Calculated properties

crystal, case, method, remark, average initial-state O 1s core-level binding energy shift relative to the same atoms in the defect-free structure [eV]
amorphous phase of In-Ga-Zn-O with 2:3:1 cation stoichiometry, "13 O atoms (those within 4 Å of the defect) at interstitial H (charge -1; as H on metal; nearest metals Ga at 1.9 Å, In at 1.9 Å, Ga at 3.0 Å, Ga at 3.2 Å and Ga at 3.3 Å)", DFT-r2SCAN, "not checked against measurements; a learned potential made the glass; usually not the lowest form at this charge; without the cell's charged background, about 0.2 eV higher per unit of positive charge", -0.22
non-crystalline In-Ga oxide of metal composition In:Ga = 3:1, "12 O atoms (those within 4 Å of the defect) at interstitial H (charge -1; as H on metal; nearest metals In at 1.7 Å, In at 2.1 Å, In at 2.9 Å, Ga at 3.0 Å and In at 3.6 Å)", DFT-r2SCAN, "not checked against measurements; a learned potential made the glass; usually not the lowest form at this charge; includes a lasting rearrangement of the glass; without the cell's charged background, about 0.2 eV higher per unit of positive charge", 0.03
amorphous phase of In-Ga-Zn-O with 5:1:3 cation stoichiometry, "11 O atoms (those within 4 Å of the defect) at interstitial H (charge -1; as H on metal; nearest metals In at 1.8 Å, In at 1.9 Å, Zn at 2.8 Å, Ga at 2.9 Å and Zn at 3.2 Å)", DFT-r2SCAN, "not checked against measurements; a learned potential made the glass; usually not the lowest form at this charge; without the cell's charged background, about 0.2 eV higher per unit of positive charge", 0.05
amorphous Ga2O3, "12 O atoms (those within 4 Å of the defect) at interstitial H (charge -1; as H on metal; nearest metals Ga at 1.5 Å, Ga at 2.4 Å, Ga at 3.1 Å, Ga at 3.2 Å and Ga at 3.3 Å)", DFT-r2SCAN, "not checked against measurements; a learned potential made the glass; usually not the lowest form at this charge; without the cell's charged background, about 0.2 eV higher per unit of positive charge", -0.28